Calculated properties

3C-SiC in F-43m, Rh-for-C substitution by DFT-r2SCAN → Bader charge on Rh for defect charge state q = +1 -1.94 e